First-principles data

r2SCAN+rVV10 predicts that a Si atom (in a molecule with no bond to the surface; bonded to 3 O and C) of intact adsorbed (3-aminopropyl)triethoxysilane on amorphous SiO2 surface with Si-CH3 species at an areal density of 4.1 nm⁻² (areal coverage of 0.69 per square nanometer) (remark: one small patch, and a learned potential made the glass) has a shortest Si–O bond of 1.63 Å, a longest Si-O bond distance of 1.64 Å, a d_Si-C of 1.85 Å and a vertical position with respect to the top non-H surface atom prior to adsorption of 1.0 Å.